First-principles data

ωB97M-V/SMD//B3LYP-D4 gives the aqueous oxidation of the Si-Si bond of SiH3-SiH3 (a cluster model of silicon) by HO2⁻ (2 further explicit waters, etchant at 1 mol/L, multistep oxidation) (remark: this method missed its lab check) a Gibbs energy barrier at 25 °C (largest rise from the reactants or any minimum reached first) of 57.2 kJ/mol, a log10 of the Eyring rate per bond in s⁻¹ (25 °C, 1 mol/L of etchant) of 2.8 and a log10 of the second-order Eyring rate constant per bond in L mol⁻¹ s⁻¹ (25 °C, dilute limit) of 2.8.
ωB97M-V/SMD//B3LYP-D4 predicts that the aqueous-phase reaction of H2O with Si(SiH<sub>3</sub>)(OH)<sub>2</sub>-SiH<sub>3</sub> (Si cluster model) that breaks the Si-Si bond (microsolvated by 4 additional waters, in pure water, direct adduct-free channel) (remark: this method missed its lab check) has a Gibbs energy barrier at 25 °C (largest rise from the reactants or any minimum reached first) of 88.2 kJ/mol and a log10 of the Eyring rate per bond in s⁻¹ (25 °C, in pure water) of -2.7.
LC-ωPBE-D3(BJ)/SMD//B3LYP-D4 gives the In-As hydrolysis step in acidic wet etching of InAs (modeled by the In(OH)<sub>2</sub>(H<sub>2</sub>O)-AsH<sub>2</sub> cluster) with aqueous H<sub>3</sub>O⁺ (hydrolytic pathway, 1 M etchant, 4 added explicit waters) (remark: this method missed its lab check; the metal has fewer neighbors than in many solids, so may react far more easily than its film; the metal may hold too few waters; ωB97M-V's barriers on metals are below measured ones) a Gibbs energy barrier at 25 °C (largest rise from the reactants or any minimum reached first) of 74.4 kJ/mol and a log10 of the Eyring rate per bond in s⁻¹ (25 °C, 1 mol/L of etchant) of -0.2.
PBE0-D3(BJ)/SMD//B3LYP-D4 predicts that the aqueous cleavage of the Si-N bond of Si(OH)3-N(CH3)2 (a cluster model of SiCN) by water (helped by H3PO4) (3 further explicit waters, etchant at 1 mol/L, associative path) (remark: this method missed its lab check; ωB97M-V's Si-N barriers are far below those from measured etch rates) has a Gibbs energy barrier at 25 °C (largest rise from the reactants or any minimum reached first) of 24.5 kJ/mol and a log10 of the Eyring rate per bond in s⁻¹ (25 °C, 1 mol/L of etchant) of 8.5.
PBE0-D3(BJ)/SMD//B3LYP-D4 gives the aqueous cleavage of the Si-O bond of Si(OH)3-OTi(OH)3 (a cluster model of a silicate of Ti) by water (3 further explicit waters, in pure water, associative path) (remark: this method missed its lab check; the metal has fewer neighbors than in many solids, so may react far more easily than its film; the metal may hold too few waters; forms with a further bridge, which can be much lower, were left out) a Gibbs energy barrier at 25 °C (largest rise from the reactants or any minimum reached first) of 69.3 kJ/mol and a log10 of the Eyring rate per bond in s⁻¹ (25 °C, in pure water) of 0.7.
ωB97M-V/SMD//B3LYP-D4 predicts that the breaking of the germanium–germanium bond in Ge(GeH<sub>3</sub>)<sub>3</sub>-GeH<sub>3</sub> (a molecular model of germanium) by the OH⁻ anion with the N(CH<sub>3</sub>)<sub>4</sub>⁺ cation in water (direct reaction with 1 M pre-associated etchant without forming an adduct, 3 extra explicit solvent waters) (remark: this method missed its lab check; ωB97M-V's barriers for Ge and SiGe are far above those from measured etch rates) has a Gibbs energy barrier at 25 °C (largest rise from the reactants or any minimum reached first) of 110.1 kJ/mol and a log10 of the Eyring rate per bond in s⁻¹ (25 °C, 1 mol/L of preassociated etchant) of -6.5.
r²SCAN-D4/SMD//B3LYP-D4 predicts that the aqueous cleavage of the Ge-O bond of Ge(OH)3-OSiH3 (a cluster model of SiGe's oxide) by F⁻ (4 further explicit waters, etchant at 1 mol/L, associative path) (remark: this method missed its lab check) has a Gibbs energy barrier at 25 °C (largest rise from the reactants or any minimum reached first) of 50.7 kJ/mol and a log10 of the Eyring rate per bond in s⁻¹ (25 °C, 1 mol/L of etchant) of 3.9.
r²SCAN-D4/SMD//B3LYP-D4 gives aqueous-phase B–O bond breaking in the BF<sub>2</sub>-OSi(OH)<sub>3</sub> borosilicate-glass cluster model by HF and HCl (associative route in 1 M pre-associated etchant with 3 extra explicit solvent waters) (remark: this method missed its lab check; rough, as its top isn't a saddle) a Gibbs energy barrier at 25 °C (largest rise from the reactants or any minimum reached first) of 69.5 kJ/mol and a log10 of the Eyring rate per bond in s⁻¹ (25 °C, 1 mol/L of preassociated etchant) of 0.6.
ωB97M-V/C-PCM//B3LYP-D4 predicts that the aqueous cleavage of the Si-N bond of Si(NHSiH3)2(OH)-NHSiH3 (a cluster model of silicon nitride) by acid hydrolysis with H3O⁺ (3 further explicit waters, etchant at 1 mol/L, an alternative to the lowest path found, associative path) (remark: this method missed its lab check; ωB97M-V's Si-N barriers are far below those from measured etch rates) has a Gibbs energy barrier at 25 °C (largest rise from the reactants or any minimum reached first) of 42.2 kJ/mol.
ωB97M-V/C-PCM//B3LYP-D4 gives the H<sub>3</sub>PO<sub>4</sub>-assisted aqueous-phase reaction Ge(GeH<sub>3</sub>)<sub>3</sub>-GeH<sub>3</sub> + H2O (Ge–Ge cleavage, Ge cluster model) (direct mechanism with no adduct intermediate, 3 additional explicit waters, etchant concentration 1 mol/L) (remark: this method missed its lab check; ωB97M-V's barriers for Ge and SiGe are far above those from measured etch rates) a Gibbs energy barrier at 25 °C (largest rise from the reactants or any minimum reached first) of 196.4 kJ/mol and a log10 of the Eyring rate per bond in s⁻¹ (25 °C, 1 mol/L of etchant) of -21.6.
r²SCAN-D4/SMD//B3LYP-D4 predicts that Si–O scission (cluster: Si(CH<sub>3</sub>)F<sub>2</sub>-OSiH<sub>3</sub>, model for: low-k SiCOH, etchant: aq. F⁻) (3 extra explicit H2O, [etchant] = 1 M, associative pathway) (remark: this method missed its lab check; rough, as its top isn't a saddle) has a Gibbs energy barrier at 25 °C (largest rise from the reactants or any minimum reached first) of 65.7 kJ/mol and a log10 of the Eyring rate per bond in s⁻¹ (25 °C, 1 mol/L of etchant) of 1.3.
PBE0-D3(BJ)/SMD//B3LYP-D4 gives the aqueous cleavage of the Si-O bond of SiF3-OGa(OH)2(H2O) (a cluster model of a silicate of Ga) by HF (3 further explicit waters, etchant at 1 mol/L, associative path) (remark: this method missed its lab check; the metal has fewer neighbors than in many solids, so may react far more easily than its film; the metal may hold too few waters; forms with a further bridge, which can be much lower, were left out) a Gibbs energy barrier at 25 °C (largest rise from the reactants or any minimum reached first) of 36.2 kJ/mol and a log10 of the Eyring rate per bond in s⁻¹ (25 °C, 1 mol/L of etchant) of 6.5.
PBE0-D3(BJ)/SMD//B3LYP-D4 gives Al-As bond oxidation in an aqueous medium with Br<sub>2</sub> as the oxidizing agent (AlAs represented by an Al(OH)<sub>2</sub>(H<sub>2</sub>O)-AsH<sub>2</sub> cluster) (with 3 extra water molecules treated explicitly, 1 mol L⁻¹ etchant, oxidation via a multistep mechanism) (remark: this method missed its lab check; rough, as its top isn't a saddle; the metal has fewer neighbors than in many solids, so may react far more easily than its film; the metal may hold too few waters; ωB97M-V's barriers on metals are below measured ones) a Gibbs energy barrier at 25 °C (largest rise from the reactants or any minimum reached first) of 1.0 kJ/mol and a log10 of the Eyring rate per bond in s⁻¹ (25 °C, 1 mol/L of etchant) of 12.6.
LC-ωPBE-D3(BJ)/SMD//B3LYP-D4 predicts that the aqueous cleavage of the Si-O bond of SiF2-O in the ring SiF2O(SiH2O) (a cluster model of strained SiO2) by H3PO4 (3 further explicit waters, etchant at 1 mol/L, an alternative to the lowest path found, associative path) (remark: this method missed its lab check; rough, as a constrained structure stands in for a saddle) has a Gibbs energy barrier at 25 °C (largest rise from the reactants or any minimum reached first) of 35.8 kJ/mol.
LC-ωPBE-D3(BJ)/SMD//B3LYP-D4 predicts that Si–C acid hydrolysis by H<sub>3</sub>O⁺(aq) in SiC or SiCO modeled as a Si(OH)<sub>3</sub>-CH<sub>2</sub>Si(OH)<sub>3</sub> cluster (3 additional explicit waters, etchant concentration 1 mol/L, direct mechanism with no adduct formation, alternative to the lowest-energy path located) (remark: this method missed its lab check; probably too high, as the hydronium must stay beside the bond) has a Gibbs energy barrier at 25 °C (largest rise from the reactants or any minimum reached first) of 166.3 kJ/mol.
PBE0-D3(BJ)/SMD//B3LYP-D4 predicts that the aqueous oxidation of the Si-H bond of Si(OSiH3)2(SiH3)-H (a cluster model of silicon's native oxide) by H2O2 with HF (3 further explicit waters, etchant at 1 mol/L, its parts already together, an alternative to the lowest path found, one-step oxidation) (remark: this method missed its lab check) has a Gibbs energy barrier at 25 °C (largest rise from the reactants or any minimum reached first) of 126.9 kJ/mol.